{"compound": "Y6SbAs2P3", "space_group": "C2/m", "method": "r2SCAN meta-GGA", "electronic density of states N(EF) with SO coupling [per eV per atom]": 0.10}
{"compound": "orthorhombic Pd2CaSbH", "space_group": "Cmcm, orthorhombic", "method": "r2SCAN meta-GGA", "Ca 3d contribution to N(EF) in states per eV per Ca atom": 0.21, "Pd 4d contribution to N(EF) in states per eV per Pd atom": 0.24, "Sb 5s contribution to N(EF) in states per eV per Sb atom": 0.032, "Sb 5p contribution to N(EF) in states per eV per Sb atom": 0.55, "H 1s contribution to N(EF) in states per eV per H atom": 0.036}
{"compound": "monoclinic TiCuTe2", "space_group": "P2_1/m, monoclinic", "method": "r2SCAN meta-GGA", "stiffness coefficient c44 [GPa]": 36.2, "stiffness coefficient c55 [GPa]": 34.0, "stiffness coefficient c66 [GPa]": 30.7, "stiffness coefficient c15 [GPa]": 11.0, "stiffness coefficient c25 [GPa]": 1.7, "stiffness coefficient c35 [GPa]": 5.2}
{"compound": "C28H22CuN8O6", "space_group": "P-1", "method": "HSE06 hybrid DFT", "theoretical Eg^dir [eV]": 3.22}
{"compound": "Pd5ZnAl4", "space_group": "P4/mmm", "method": "r2SCAN meta-GGA", "average Bader volume of Pd [Å^3]": 20.8, "average Bader volume of Zn [Å^3]": 11.6, "average Bader volume of Al [Å^3]": 6.5}
{"compound": "C13H17FO2", "space_group": "C2", "method": "r²SCAN+rVV10", "average Bader volume of C [Å^3]": 9.4, "average Bader volume of H [Å^3]": 6.4, "average Bader volume of O [Å^3]": 14.7, "average Bader volume of F [Å^3]": 16.2}
{"compound": "Y2C", "space_group": "Fd-3m", "method": "r2SCAN meta-GGA", "Y 4d contribution to N(EF) in states per eV per Y atom": 0.81, "C 2p contribution to N(EF) in states per eV per C atom": 0.064}
{"compound": "Pd8Ga2Sb", "space_group": "C2/m", "method": "r2SCAN meta-GGA", "unscreened free-carrier plasma energy ħω_p [eV]": 5.01, "minimum principal-axis bare plasma energy ħω_p,min [eV]": 4.49, "−ε1/ε2 at 633 nm": 0.35, "solar-weighted absorptance of an optically thick sample [%]": 37, "daylight transmittance of a 10 nm film [%]": 30, "width of the photon-energy range with hyperbolic dispersion [eV]": 0.00}
{"compound": "monoclinic Eu5O10Se2Br3", "space_group": "C2/m, monoclinic", "method": "r2SCAN meta-GGA", "Se–O nearest-neighbor distance [Å]": 1.67, "Eu–O nearest-neighbor distance [Å]": 2.27, "Eu–Br nearest-neighbor distance [Å]": 3.07}
{"compound": "monoclinic BeRb2O2", "space_group": "C2/m, monoclinic", "method": "r2SCAN meta-GGA", "theoretical Eg^dir [eV]": 2.78}
{"compound": "orthorhombic AgTeSe2", "space_group": "Pmn2_1, orthorhombic", "method": "HSE06 hybrid DFT", "bandgap calculated with spin–orbit coupling (SOC) [eV]": 0.00}
{"compound": "hexagonal GaInMg2Sc2", "space_group": "P-6m2, hexagonal", "method": "r2SCAN meta-GGA", "Sc 3d contribution to N(EF) in states per eV per Sc atom": 1.22, "In 5s contribution to N(EF) in states per eV per In atom": 0.007, "In 5p contribution to N(EF) in states per eV per In atom": 0.43, "Ga 4s contribution to N(EF) in states per eV per Ga atom": 0.007, "Ga 4p contribution to N(EF) in states per eV per Ga atom": 0.50}